Task: estimate the G0W0@ωB97X-D3(BJ)//ωB97X-D3(BJ) result for gaseous InCl2(NH2) (name: amidodichloroindium) (remark: not checked against measurements).
Answer: binding energy of occupied level 2, counted from the highest, with levels of like energy grouped 11.7 eV, binding energy of occupied level 3, counted from the highest, with levels of like energy grouped 11.7 eV, binding energy of occupied level 4, counted from the highest, with levels of like energy grouped 12.2 eV, binding energy of occupied level 5, counted from the highest, with levels of like energy grouped 12.6 eV, binding energy of occupied level 6, counted from the highest, with levels of like energy grouped 13.2 eV and binding energy of occupied level 7, counted from the highest, with levels of like energy grouped 15.3 eV

Task: estimate the G0W0@ωB97X-D3(BJ)//ωB97X-D3(BJ) result for gaseous InMe2(iBu) (name: isobutyldimethylindium) (remark: not checked against measurements).
Answer: binding energy of occupied level 2, counted from the highest, with levels of like energy grouped 9.1 eV, binding energy of occupied level 3, counted from the highest, with levels of like energy grouped 11.6 eV, binding energy of occupied level 4, counted from the highest, with levels of like energy grouped 12.1 eV, binding energy of occupied level 5, counted from the highest, with levels of like energy grouped 12.7 eV, binding energy of occupied level 6, counted from the highest, with levels of like energy grouped 12.9 eV and binding energy of occupied level 7, counted from the highest, with levels of like energy grouped 13.5 eV